First-principles data

## Cs2Rb2PdTe2Cl2 [Cmmm]
r2SCAN+rVV10 results
density: 4.42 g/cm³
energy above competing phases: 28 meV/atom
cohesive energy: 3.23 eV/atom

## full-Heusler Co2FeAl, (110) slab
r2SCAN results
adsorption energy of whole NH3 in r2SCAN: -0.75 eV

## BiSc5Te4 [Immm], (105) slab
r2SCAN+rVV10 results
surface energy: 0.58 J/m²

## Nb3W5 [Im-3m]
r2SCAN results
bulk modulus: 266 GPa

## CdBrCl [Pnma]
r2SCAN+rVV10, averaged at 300 K results
mean hole mass: 2.28 mₑ

## Ti20Ga7Sn8 [Pmma]
r2SCAN results
density: 6.46 g/cm³
energy above competing phases: 22 meV/atom
cohesive energy: 4.47 eV/atom
states at Fermi level: 0.60 per eV per atom

## BaLa5Al2N2 [P4/mmm]
r2SCAN results
shear modulus: 37 GPa
Young's modulus: 91 GPa

## Lu4MgAl6O16 [C2/m]
HSE06 results
calculated least direct gap: 5.61 eV

## AgCuBeSiTe4 [I-4]
HSE06+D3 results
energy of formation: -0.19 eV per atom

## Li4Mg3Zn9In4S20 [P1], P incorporated on the S sublattice
r2SCAN+rVV10, against HSE06's band edges results
defect's donor level, below the conduction-band bottom: 2.29 eV
dopant acceptor level above the valence-band top: 1.47 eV
defect's deepest level, from the nearer band edge: 1.47 eV

## KNa2SbO4 [P2/c]
PBEsol results
energy of formation: -1.67 eV per atom

## ordered Mg0.75Zn0.25S [I-42m]
HSEsol results
energy of formation: -1.41 eV per atom